* Ga2CuInO4 (P-6m2, no. 187): PBEsol formation energy -1.47 eV/atom
* Sn2NbSSe5 (P3m1, no. 156): rev-vdW-DF2 volume 24.1 Å³/atom
* Ir2FeMo (P4/mmm, no. 123): PBEsol density of states within about 0.2 eV of the Fermi level 0.752 states/eV per atom, mean Fermi velocity 4.019 10⁵ m/s
* Ti7Sn (I4/mmm): HISS density of states within about 0.2 eV of the Fermi level 0.254 states/eV per atom, spin polarisation near the Fermi level -15.23 %, largest spin moment on one atom 1.136 μB
* Cd3Zn2Se2Te3 (Imm2): r2SCANh calculated smallest direct gap 1.579 eV
* SiSe2 (P21/c, no. 14), uniaxially strained by -1% along [010]: PBEsol energy relative to the unstrained cell 0.147 meV/atom, uniaxial stress, positive in tension -0.146 GPa
* AgAu3La4 (Pmm2, no. 25): PBEsol lowest optical phonon at the zone centre (negative if imaginary) 17.14 cm⁻¹
* Ga3Al5N8 (C222, no. 21): LDA hole mass (harmonic mean over directions) 0.740 m_e
* GaCu2AgS4 (Pmn21, no. 31), uniaxially strained by -2% along [001]: BLYP density of states within about 0.4 eV of the Fermi level 0.672 states/eV per atom
* AlCuAgNi (Pmmm, no. 47): OFR2 density of states within about 0.2 eV of the Fermi level 0.429 states/eV per atom, mean Fermi velocity 5.863 10⁵ m/s
* Li6PO5Br (F-43m, no. 216), +1.5% isotropic strain within the (001) plane: LDA (remark: doubtful) hole mass (harmonic mean over directions) 2.492 m_e
* NbRuCa2O6 (C2/m, no. 12): r²SCAN density 5.168 g/cm³, mean distance to the nearest neighbour 2.059 Å, lattice constant a 9.513 Å, lattice constant b 5.512 Å, lattice constant c 5.587 Å, β of the conventional cell 125.7 °
* CuZn5SiO8 (Immm, no. 71): r2SCAN+D3(BJ) largest spin moment on one atom 0.629 μB
* ZnCu2IrSc4 (R-3m, no. 166): BEEF-vdW volume 17.7 Å³/atom
* V2Ta (Fd-3m, no. 227), using the TaMo2 cell parameters: PBEsol density of states within about 0.2 eV of the Fermi level 1.920 states/eV per atom
* AlLi2Ca (P63/mmc, no. 194): r²SCAN volume 22.8 Å³/atom
* Zr4AgC2Bi (P-6m2, no. 187): MACE-MPA-0 (machine-learned potential) elastic constant C44 39.99 GPa, Poisson's ratio (Hill average) 0.320, longitudinal speed of sound in a polycrystal 4.754 km/s, transverse speed of sound in a polycrystal 2.447 km/s, elastic Debye temperature 310.2 K
* GaZnAgSe3 (Cm, no. 8): HSE06 calculated smallest direct gap 1.096 eV
* PbPdI6 (R-3m, no. 166): rev-vdW-DF2 volume 40.8 Å³/atom
* InAlSe3 (R3m, no. 160): rev-vdW-DF2 elastic constant C13 15.15 GPa, elastic constant C33 44.29 GPa, elastic constant C44 11.59 GPa, Poisson's ratio (Hill average) 0.286
* Ta3MoC4 (I4/mmm): TASK density of states within about 0.2 eV of the Fermi level 0.372 states/eV per atom
* C2H5O3Re (P21/c, no. 14), at p = 3 GPa: rVV10 calculated smallest direct gap 3.387 eV
* Ba4SrO5 (C2/m, no. 12): PBEsol mean distance from the Ba site to its 6 nearest neighbours 2.733 Å
* Pt4Mg3Al (I4/mmm): SevenNet-0 (machine-learned potential) volume 15.6 Å³/atom